{"compound": "ordered Mg0.2Hg0.8Te", "space_group": "R3m", "method": "r2SCAN+rVV10", "net moment [μB/atom]": 0.00}
{"compound": "Ba4P", "space_group": "R-3m", "method": "r²SCAN", "net moment [μB/atom]": 0.21}
{"compound": "Mo3Ba2O10", "space_group": "C2/m", "method": "r2SCAN+U", "net moment [μB/atom]": 0.00}
{"compound": "FeMnP2", "space_group": "Pmc21", "method": "r²SCAN", "net moment [μB/atom]": 0.00}
{"compound": "BaRh", "space_group": "P63/mmc", "method": "rev-vdW-DF2", "net moment [μB/atom]": 0.00}
{"compound": "Bi3Sc4Te", "space_group": "Cmmm", "method": "r2SCAN+rVV10", "net moment [μB/atom]": 0.00}
{"compound": "Ag2AsSe3", "space_group": "P-1", "method": "r²SCAN", "net moment [μB/atom]": 0.00}
{"compound": "ordered CuGa0.5Al0.5Te2", "space_group": "I-4", "method": "HSE06+D3", "net moment [μB/atom]": 0.00}
{"compound": "Fe3HoB2", "space_group": "P6/mmm", "method": "r2SCAN+rVV10", "remark": "4f moments left out", "net moment [μB/atom]": 0.00}
{"compound": "Ag2GaBO4", "space_group": "I-4", "method": "r²SCAN", "net moment [μB/atom]": 0.00}
{"compound": "scheelite-type ReNaO4", "method": "r2SCAN+rVV10", "net moment [μB/atom]": 0.00}
{"compound": "CaNiSn3", "space_group": "I4mm", "method": "r²SCAN", "net moment [μB/atom]": 0.00}
{"compound": "MoTi5N6", "space_group": "C2/m", "method": "r²SCAN", "net moment [μB/atom]": 0.00}
{"compound": "GaMg2AsN4", "space_group": "Pmn21", "method": "r²SCAN", "net moment [μB/atom]": 0.00}
{"compound": "Ca2HoZn3", "space_group": "P4/mmm", "method": "r²SCAN", "remark": "4f moments left out", "net moment [μB/atom]": 0.00}
{"compound": "Al8Mn4Y", "space_group": "I4/mmm", "method": "r²SCAN", "net moment [μB/atom]": 0.00}
{"compound": "TlSc3C", "space_group": "Pm-3m", "method": "r²SCAN", "net moment [μB/atom]": 0.00}
{"compound": "Mg4SiS6", "space_group": "Cc", "method": "HSE", "net moment [μB/atom]": 0.00}
{"compound": "pyrite-type MgSe2", "space_group": "Pa-3", "method": "HSE", "net moment [μB/atom]": 0.00}
{"compound": "Rh4Pd5", "space_group": "I4/mmm", "method": "OFR2", "net moment [μB/atom]": 0.00}
{"compound": "MoNbSe4", "space_group": "Cm", "method": "optB86b-vdW", "net moment [μB/atom]": 0.00}
{"compound": "chalcopyrite GaCuS2", "method": "r²SCAN", "net moment [μB/atom]": 0.00}
{"compound": "Ca5Cd2", "space_group": "Ibam", "method": "r²SCAN", "net moment [μB/atom]": 0.00}
{"compound": "CuAl2S4", "space_group": "Fd-3m", "method": "r²SCAN", "remark": "the magnetic order is undecided", "net moment [μB/atom]": 0.00}
{"compound": "W3BaO10", "space_group": "P21/c", "method": "r2SCANh", "net moment [μB/atom]": 0.00}
{"compound": "Ni9U2Y", "space_group": "R-3m", "method": "r²SCAN", "net moment [μB/atom]": 0.00}
{"compound": "Rh3In2S2", "space_group": "R-3m", "method": "r2SCAN+rVV10", "net moment [μB/atom]": 0.00}
{"compound": "DyNaCl4", "space_group": "P-1", "method": "r2SCAN+rVV10", "remark": "4f moments left out", "net moment [μB/atom]": 0.00}
{"compound": "GeSiTe3", "space_group": "P21/c", "method": "r2SCAN+rVV10", "net moment [μB/atom]": 0.00}
{"compound": "PdAuTl2", "space_group": "P-3m1", "method": "r²SCAN", "net moment [μB/atom]": 0.00}
{"compound": "SnRh3B", "space_group": "Pm-3m", "method": "r²SCAN", "net moment [μB/atom]": 0.00}
{"compound": "In3MgSc5", "space_group": "P63/mcm", "method": "r²SCAN", "remark": "the magnetic order is undecided", "net moment [μB/atom]": 0.00}